First-principles data

Ti5Rh (P4/mmm, No. 123); HSE06 (remark: doubtful: it includes the strain energy of another functional's geometry); formation energy per atom: -0.31 eV atom⁻¹
Al4AsSb3 (I-42m); GGA-PBEsol; lowest zone-centre optic mode frequency (negative when imaginary): 66.49 1/cm
Cu3N (P6322); MACE-MPA-0 (machine-learned potential); lowest zone-centre optic mode frequency (negative when imaginary): 78.43 1/cm
Ge3S5Te (P31m, No. 157); rSCAN; m_h* (harmonic average over directions): 0.557 m_0